DFT results

HSE06 run on Cs2GeP2 (Ibam), -3.6% biaxial strain in the (100) plane, other dimensions held finished: computed energy band gap = 1.9 eV
mBEEF run on InAl4P3As2 (I-4m2) finished: computed energy band gap = 1.8 eV
HSE06 run on NaAuZn2Sn (I4mm), on the lattice of SrAuZn2Sn finished: computed energy band gap = 0.0 eV
PET-OMat-S (machine-learned potential) run on Rb2SnBrI3 (Immm, no. 71) finished: formation energy per atom = -1.3 eV per atom
r²SCAN run on Pd4AuIn (C2/m, no. 12), under an applied pressure of 6 GPa finished: lattice parameter a = 8.830 Å, b-axis lattice constant = 3.897 Å, c lattice constant = 5.694 Å, mass density = 13.17 g/cm^3, mean NN distance = 2.780 Å, distance from indium to the closest atom in its first coordination shell = 2.777 Å
HSE06+BSE run on Ba2SH2 (P-3m1, no. 164), under an applied pressure of 8 GPa finished: refractive index n at 589 nm with electron-hole interaction = 2.390
PBEsol+D3 run on ZnAlAsO (Pca2_1, no. 29) (remark: doubtful: it includes the strain energy of another functional's geometry) finished: formation energy per atom = -1.0 eV per atom
r²SCAN run on MnZrF6 (R-3), on the lattice of MnVF6 finished: mean NN distance = 2.011 Å, ⟨d⟩ from the Zr site to its 6 NNs = 2.003 Å